K1 Pd3 Rb1 Te4 in Fdd2 was studied in PBE, where its average distance from K to its 15 nearest neighbors equals 3.958 Å.